At the LDA level, AgGaGeSe$_{4}$ (I$\bar{4}$) shows a formation energy of -0.34 eV/atom.

According to r2SCAN+rVV10, SnMo$_{2}$S$_{5}$Se (Cm) has a volume of 20.8 Å3/atom.